formula & system & method & remark & partial charge of the attacked zinc from Bader analysis [e] & QTAIM charge of the leaving O atom [e] \\
\hline
Zn2SiO4 glass & reaction Zn-O + HCl → Zn-Cl + H-O of one molecule with one Zn-O bond, at one 3.36 Å bond picked for a low transition state, with the attacked Zn bonded to 3 O, and the leaving O to 1 Si and 2 Zn at angles of 64°, 113° and 139° to the bond, before the molecule comes & r²SCAN+rVV10 & a learned potential made the glass & 1.32 & -1.47 \\